Computed values

We ran DFT (r2SCAN) on Bi₃Sb₂Se [P3̄m1, trigonal] (in the Bi₃Sb₂Te lattice) and found that its density of states N(E) averaged over approximately EF ± 0.2 eV is 0.640 states/eV per atom. When ZrNbWPd [Immm] (-1% uniaxial strain along [010]) is calculated with DFT (PBEsol), the density of states N(E) averaged over approximately EF ± 0.2 eV is 0.743 states/eV per atom, the E_strained − E_unstrained is 0.801 meV per atom and the σ (uniaxial, tension positive) is -1.720 GPa. We ran DFT (r2SCAN) on Ga₂AlAsBi₂ [P3m1, trigonal] (in the Ga₂AlAsSb₂ lattice) and found that its density of states N(E) averaged over approximately EF ± 0.2 eV is 0.054 states/eV per atom. When Ti₂CSi [P6₃/mmc, hexagonal] (biaxial ε∥ = +1%, (0001) plane) is calculated with DFT (PBEsol), the density of states N(E) averaged over approximately EF ± 0.2 eV is 0.378 states/eV per atom, the E_strained − E_unstrained is 2.658 meV per atom and the ⟨σ∥⟩ (tension positive) is 3.269 GPa. We ran revTPSS on Pd₂In₃ [P3̄m1, trigonal] (+2% [112̄0] uniaxial strain) and found that its density of states N(E) averaged over approximately EF ± 0.2 eV is 0.304 states/eV per atom. We ran HSE06+D3(BJ) on TaPtS₃Se [P3m1, trigonal] and found that its density of states N(E) averaged over approximately EF ± 0.2 eV is 0.419 states/eV per atom. We ran r2SCAN+SOC on Cu₂Al [P3̄m1, trigonal] and found that its density of states N(E) averaged over approximately EF ± 0.2 eV is 0.213 states/eV per atom. When Ti₂S [P3̄m1, trigonal] (in the Zr₂S lattice) is calculated with hybrid DFT (HSE06), the density of states N(E) averaged over approximately EF ± 0.2 eV is 0.447 states/eV per atom. We ran r2SCAN+SOC on Sr2CdIn3 [Cm] and found that its density of states N(E) averaged over approximately EF ± 0.2 eV is 0.336 states/eV per atom. When IrIn₂ [Fm3̄m, cubic] is calculated with revTPSS, the density of states N(E) averaged over approximately EF ± 0.2 eV is 0.487 states/eV per atom and the ⟨vF⟩ is 8.390 10⁵ m/s. We ran BEEF-vdW on CuAl2-type Ta₂Ni (biaxial ε∥ = -1.5%, (001) plane) and found that its density of states N(E) averaged over approximately EF ± 0.2 eV is 1.054 states/eV per atom, its E_strained − E_unstrained is 9.777 meV per atom and its ⟨σ∥⟩ (tension positive) is -6.440 GPa. We ran hybrid DFT (HSE06) on Zr₂TiHfN₄ [P3m1, trigonal] and found that its density of states N(E) averaged over approximately EF ± 0.2 eV is 0.246 states/eV per atom. When Sc₄Sb₃Se [Pm3̄m, cubic] is calculated with DFT (PBEsol), the density of states N(E) averaged over approximately EF ± 0.2 eV is 0.299 states/eV per atom, the polycrystalline shear modulus in the Voigt-Reuss-Hill approximation is 42.41 GPa, the E_VRH is 107.2 GPa, the elastic stiffness coefficient c11 is 177.7 GPa, the elastic stiffness coefficient c12 is 24.89 GPa and the elastic stiffness coefficient c44 is 27.98 GPa. When InTeS [Cmcm] (at 4.5 GPa) is calculated with rMGGAC, the density of states N(E) averaged over approximately EF ± 0.2 eV is 0.145 states/eV per atom. When fluorite-type PtGa₂ [Fm3̄m, cubic] (under uniaxial strain of +2% in the [001] direction, other dimensions fixed) is calculated with rVV10, the density of states N(E) averaged over approximately EF ± 0.2 eV is 0.466 states/eV per atom, the ⟨vF⟩ is 8.602 10⁵ m/s, the E_strained − E_unstrained is 2.070 meV per atom and the σ (uniaxial, tension positive) is 1.865 GPa. When La₂AgCuSi₂ [P6̄m2, hexagonal] is calculated with MS-PBEl, the density of states N(E) averaged over approximately EF ± 0.2 eV is 0.496 states/eV per atom.